cubic Ta (Im3̄m), N trapped at a vacancy, N coordinated by 6 Ta by PBEsol on rescaled r2SCAN geometries (remark: not checked against measurements) → interstitial N–vacancy binding energy without zero-point correction (positive = attractive) 0.38 eV, zero-point-corrected vacancy binding energy E_bind of interstitial N (ZPE from r2SCAN, positive when binding is favorable) 0.38 eV